DFT results

## Mg2HfB6 (R-3m)
r2SCAN results
remark: doubtful: it includes the strain energy of another functional's geometry
mixing energy relative to MgB2 and HfB2 in the P6/mmm structure: 64.94 meV per atom